Crystal & System & Functional & Remark & Result \\
\hline
aqueous cleavage of the Ge-O bond of Ge(GeH3)3-OGeH3 (a cluster model of germanium's native oxide) by H2O2 (keeping its O-O bond) & 3 more waters included explicitly, 1 mol dm⁻³ etchant, proceeds directly with no adduct & r²SCAN-D4/SMD//B3LYP-D4 & this method missed its lab check; rough, as its top isn't a saddle & ΔG‡(25 °C, largest rise from reactants or any earlier minimum) 105.7 kJ/mol; decadic logarithm of the Eyring–Polanyi rate per bond in s⁻¹ at 25 °C with etchant at 1 mol dm⁻³ -5.7 \\
the aqueous cleavage of the Si-O bond of Si(OSiH3)F2-OSiH3 (a cluster model of SiO2) by water & 1 further explicit water, in pure water, associative path & LC-ωPBE-D3(BJ)/SMD//B3LYP-D4 & this method missed its lab check & ΔG‡(25 °C, largest rise from reactants or any earlier minimum) 71.4 kJ/mol; per-bond log10 TST rate (rate in s⁻¹) in water alone at T = 25 °C 0.3 \\
the aqueous cleavage of the Si-Ge bond of Si(GeH3)2(OH)-GeH3 (a cluster model of SiGe) by F⁻ with NH4⁺ & 3 further explicit waters, etchant at 1 mol/L, its parts already together, associative path & r²SCAN-D4/SMD//B3LYP-D4 & this method missed its lab check; ωB97M-V's barriers for Ge and SiGe are far above those from measured etch rates & ΔG‡(25 °C, largest rise from reactants or any earlier minimum) 47.8 kJ/mol; log10 of the Eyring rate constant per bond (s⁻¹) at 25 °C and 1 M preassociated etchant 4.4 \\
aqueous-phase hydrolysis of the Mo-O linkage by H3O⁺ in the MoO2(OH)-OMoO2OH cluster representing MoO3 & hydrolysis reaction, 6 additional explicit waters, etchant concentration 1 mol/L & LC-ωPBE-D3(BJ)/SMD//B3LYP-D4 & this method missed its lab check; the metal has fewer neighbors than in many solids, so may react far more easily than its film; the metal may hold too few waters; ωB97M-V's barriers on metals are below measured ones; forms with a further bridge, which can be much lower, were left out & ΔG‡(25 °C, largest rise from reactants or any earlier minimum) 36.5 kJ/mol; decadic logarithm of the Eyring–Polanyi rate per bond in s⁻¹ at 25 °C with etchant at 1 mol dm⁻³ 6.4 \\
the aqueous cleavage of the Sc-N bond of Sc(OH)2(H2O)-NHSc(OH)2(H2O) (a cluster model of ScN) by HF2⁻ & 3 further explicit waters, etchant at 1 mol/L, a path on which the metal first binds the new group & LC-ωPBE-D3(BJ)/SMD//B3LYP-D4 & this method missed its lab check; the metal has fewer neighbors than in many solids, so may react far more easily than its film; the metal may hold too few waters; ωB97M-V's barriers on metals are below measured ones; forms with a further bridge, which can be much lower, were left out & ΔG‡(25 °C, largest rise from reactants or any earlier minimum) 45.3 kJ/mol; decadic logarithm of the Eyring–Polanyi rate per bond in s⁻¹ at 25 °C with etchant at 1 mol dm⁻³ 4.9 \\
Si-Si bond-breaking attack of HF2⁻(aq) on the Si(OH)3-SiH2SiH3 cluster model of silicon & 3 additional explicit water molecules, 1 M etchant, associative pathway, not the lowest path found & ωB97M-V/SMD//B3LYP-D4 & this method missed its lab check & ΔG‡(25 °C, largest rise from reactants or any earlier minimum) 51.3 kJ/mol \\
Si-N cleavage by F⁻(aq) + NH4⁺(aq) in Si(NH2)(OH)2-NHSiH3 (SiN cluster model) & microsolvated by 3 additional H2O, c(preassociated etchant) = 1 mol/L, competing associative path, not the lowest path found & ωB97M-V/SMD//B3LYP-D4 & this method missed its lab check; ωB97M-V's Si-N barriers are far below those from measured etch rates & ΔG‡(25 °C, largest rise from reactants or any earlier minimum) 75.1 kJ/mol \\
the aqueous cleavage of the Si-Cl bond of Si(SiH3)3-Cl (a cluster model of silicon after a halogen's etch) by F⁻ & 1 further explicit water, etchant at 1 mol/L, associative path & LC-ωPBE-D3(BJ)/SMD//B3LYP-D4 & this method missed its lab check; rough, as its top isn't a saddle; with so few waters the barrier may be far off & ΔG‡(25 °C, largest rise from reactants or any earlier minimum) 27.9 kJ/mol; decadic logarithm of the Eyring–Polanyi rate per bond in s⁻¹ at 25 °C with etchant at 1 mol dm⁻³ 7.9 \\
the aqueous cleavage of the Ge-Ge bond of Ge(GeH3)(OH)2-GeH3 (a cluster model of germanium) by HF2⁻ & no further explicit waters, etchant at 1 mol/L, associative path & r²SCAN-D4/SMD//B3LYP-D4 & this method missed its lab check; with so few waters the barrier may be far off; ωB97M-V's barriers for Ge and SiGe are far above those from measured etch rates & ΔG‡(25 °C, largest rise from reactants or any earlier minimum) 96.4 kJ/mol; decadic logarithm of the Eyring–Polanyi rate per bond in s⁻¹ at 25 °C with etchant at 1 mol dm⁻³ -4.1 \\
water-induced Si–Si bond scission in the Si(OH)3-SiH2F cluster model of silicon in aqueous solution & in neat water with 3 additional explicit waters, associative route & DLPNO-CCSD(T)/CBS//B3LYP-D4 plus ωB97M-V/SMD solvation & this method missed its lab check & ΔG‡(25 °C, largest rise from reactants or any earlier minimum) 114.2 kJ/mol; per-bond log10 TST rate (rate in s⁻¹) in water alone at T = 25 °C -7.2 \\
Ge-Si bond breaking by H2O in the water-solvated Ge(SiH3)(OH)2-SiH3 cluster model of SiGe & no additional explicit waters, 1 M etchant, direct pathway without adduct formation & ωB97M-V/C-PCM//B3LYP-D4 & this method missed its lab check; ωB97M-V's barriers for Ge and SiGe are far above those from measured etch rates & ΔG‡(25 °C, largest rise from reactants or any earlier minimum) 183.7 kJ/mol; per-bond log10 TST rate (rate in s⁻¹) in water alone at T = 25 °C -19.4 \\
cleavage of the Si–O bond by aqueous HF2⁻ in the Si(OH)2F-OSiH3 cluster model of SiO2 & 2 additional explicit water molecules, 1 M etchant, associative pathway, not the lowest path found & ωB97M-V/C-PCM//B3LYP-D4 & this method missed its lab check & ΔG‡(25 °C, largest rise from reactants or any earlier minimum) 36.4 kJ/mol \\
breaking of the Si-N bond in a cluster model of SiCN, SiF3-N(CH3)2, by HF with H3O⁺ participation in the aqueous phase & microsolvated by 3 additional H2O, c(preassociated etchant) = 1 mol/L, competing associative path, not the lowest path found & r²SCAN-D4/SMD//B3LYP-D4 & this method missed its lab check; ωB97M-V's Si-N barriers are far below those from measured etch rates & ΔG‡(25 °C, largest rise from reactants or any earlier minimum) 70.8 kJ/mol \\
aqueous-phase scission of the scandium–nitrogen bond in ScCl2(H2O)-NHSc(OH)2(H2O) (a molecular model for ScN) by the F⁻ ion & microsolvated by 3 extra waters, 1 mol/L etchant, metal binds the entering ligand first & ωB97M-V/SMD//B3LYP-D4 & this method missed its lab check; the metal has fewer neighbors than in many solids, so may react far more easily than its film; the metal may hold too few waters; ωB97M-V's barriers on metals are below measured ones; forms with a further bridge, which can be much lower, were left out & ΔG‡(25 °C, largest rise from reactants or any earlier minimum) 63.3 kJ/mol; decadic logarithm of the Eyring–Polanyi rate per bond in s⁻¹ at 25 °C with etchant at 1 mol dm⁻³ 1.7 \\
aqueous cleavage of the Zn-O bond of Zn(OH)(H2O)2-OZn(OH)(H2O)2 (a cluster model of an oxide of In, Ga, Zn or Sn, such as IGZO or ITO) by two HF & extra explicit H2O: 3, etchant: 1 mol/L, preassociated, pathway: metal binds incoming ligand first & PBE0-D3(BJ)/SMD//B3LYP-D4 & this method missed its lab check; the metal has fewer neighbors than in many solids, so may react far more easily than its film; the metal may hold too few waters; ωB97M-V's barriers on metals are below measured ones; forms with a further bridge, which can be much lower, were left out & ΔG‡(25 °C, largest rise from reactants or any earlier minimum) 43.6 kJ/mol; log10 of the Eyring rate constant per bond (s⁻¹) at 25 °C and 1 M preassociated etchant 5.1 \\
Si(OH)F2-OSi(OH)3 + 2 HF reaction (aqueous, Si-O cleavage, SiO2 cluster model) & reactants plus 3 explicit H2O, preformed etchant complex conc. 1 M, associative mechanism & ωB97M-V/SMD//B3LYP-D4 & this method missed its lab check & ΔG‡(25 °C, largest rise from reactants or any earlier minimum) 33.4 kJ/mol; log10 of the Eyring rate constant per bond (s⁻¹) at 25 °C and 1 M preassociated etchant 6.9 \\
Si–O bond cleavage in the low-k organosilicate cluster model Si(CH3)2(OH)–OSiH3 by HF with H3PO4 in aqueous solution & reactants plus 3 explicit H2O, preformed etchant complex conc. 1 M, associative mechanism & ωB97M-V/C-PCM//B3LYP-D4 & this method missed its lab check & ΔG‡(25 °C, largest rise from reactants or any earlier minimum) 83.0 kJ/mol; log10 of the Eyring rate constant per bond (s⁻¹) at 25 °C and 1 M preassociated etchant -1.7 \\
Ge-Si bond oxidation in an aqueous medium with HO2⁻ as the oxidant (SiGe represented by a GeH2F-SiH3 cluster) & +3 explicit H₂O, c(etchant) = 1 mol/L, stepwise oxidation, alternative to the most favorable path found & DLPNO-CCSD(T)/CBS//B3LYP-D4 plus ωB97M-V/SMD solvation & this method missed its lab check; rough, as a constrained structure stands in for a saddle; the vibrations don't confirm a saddle; ωB97M-V's barriers for Ge and SiGe are far above those from measured etch rates & ΔG‡(25 °C, largest rise from reactants or any earlier minimum) 34.9 kJ/mol \\
the aqueous cleavage of the Si-N bond of Si(OSiH3)2(NH2)-NHSiH3 (a cluster model of silicon oxynitride) by water (helped by NH3) & 3 further explicit waters, etchant at 1 mol/L, associative path & PBE0-D3(BJ)/SMD//B3LYP-D4 & this method missed its lab check; probably overstates the barrier, as another protonated group would leave first; ωB97M-V's Si-N barriers are far below those from measured etch rates & ΔG‡(25 °C, largest rise from reactants or any earlier minimum) 44.3 kJ/mol; decadic logarithm of the Eyring–Polanyi rate per bond in s⁻¹ at 25 °C with etchant at 1 mol dm⁻³ 5.0 \\
Ge-Ge bond oxidation by aqueous H2O2 in wet etching of germanium (modeled as a GeH2(GeH3)-GeH3 cluster) & 2 additional explicit water molecules, 1 M etchant, single-step oxidation & LC-ωPBE-D3(BJ)/SMD//B3LYP-D4 & this method missed its lab check; ωB97M-V's barriers for Ge and SiGe are far above those from measured etch rates & ΔG‡(25 °C, largest rise from reactants or any earlier minimum) 189.7 kJ/mol; decadic logarithm of the Eyring–Polanyi rate per bond in s⁻¹ at 25 °C with etchant at 1 mol dm⁻³ -20.4 \\
the aqueous cleavage of the Zr-O bond of Zr(OSiH3)2(OH)-OSiH3 (a cluster model of a silicate of Zr) by HF with H3O⁺ & 3 further explicit waters, etchant at 1 mol/L, its parts already together, a path on which the metal first binds the new group & PBE0-D3(BJ)/SMD//B3LYP-D4 & this method missed its lab check; the metal has fewer neighbors than in many solids, so may react far more easily than its film; the metal may hold too few waters; ωB97M-V's barriers on metals are below measured ones; forms with a further bridge, which can be much lower, were left out & ΔG‡(25 °C, largest rise from reactants or any earlier minimum) 38.9 kJ/mol; log10 of the Eyring rate constant per bond (s⁻¹) at 25 °C and 1 M preassociated etchant 6.0 \\
NH3-promoted aqueous-phase hydrolysis of the Si-N linkage in the Si(CH3)(NH2)2-NHSiH3 cluster representing SiCN & 3 additional explicit water molecules, 1 M etchant, associative mechanism & LC-ωPBE-D3(BJ)/SMD//B3LYP-D4 & this method missed its lab check; ωB97M-V's Si-N barriers are far below those from measured etch rates & ΔG‡(25 °C, largest rise from reactants or any earlier minimum) 77.0 kJ/mol; decadic logarithm of the Eyring–Polanyi rate per bond in s⁻¹ at 25 °C with etchant at 1 mol dm⁻³ -0.7 \\
breaking of the Hf-O bond by H3PO4(aq) in hafnium silicate modeled as the cluster Hf(OSiH3)2(OH)-OSiH3 & microsolvated by 3 additional H2O, etchant at 1 M, associative route (new group binds the metal first), not the lowest identified & ωB97M-V/C-PCM//B3LYP-D4 & this method missed its lab check; rough, as a constrained structure stands in for a saddle; the metal has fewer neighbors than in many solids, so may react far more easily than its film; the metal may hold too few waters; ωB97M-V's barriers on metals are below measured ones; forms with a further bridge, which can be much lower, were left out & ΔG‡(25 °C, largest rise from reactants or any earlier minimum) 64.6 kJ/mol \\
the aqueous cleavage of the B-O bond of B(OH)2-OSi(OH)3 (a cluster model of borosilicate glass) by water & 6 further explicit waters, in pure water, associative path & PBE0-D3(BJ)/SMD//B3LYP-D4 & this method missed its lab check & ΔG‡(25 °C, largest rise from reactants or any earlier minimum) 36.5 kJ/mol; per-bond log10 TST rate (rate in s⁻¹) in water alone at T = 25 °C 6.4 \\